DFT results

pristine Ge(100) in the p(2×2) buckled-dimer reconstruction after an uptake of 1.6 HF nm⁻², recoil ejection of GeF from the surface, kick along the outward normal to the group GeF as a whole, which has 3 Ge-Ge bonds to the surface and whose Ge lies 1.68 Å below the highest atom, 1.28 nm² cell at 0 K, one trajectory after a recoil of 6.676 eV by r2SCAN molecular dynamics → maximum magnitude of the restoring force acting on the outgoing GeF 3.23 eV/Å, increase in GeF height at maximum force F_max 0.89 angstrom, ejection angle from the surface normal as the GeF clears the surface 36 °, E∥ of GeF as it clears the surface 0.34 eV, internal (rotational + vibrational) kinetic energy of the ejected GeF as it comes clear 0.06 eV, lattice kinetic energy as the departing GeF clears the slab 0.41 eV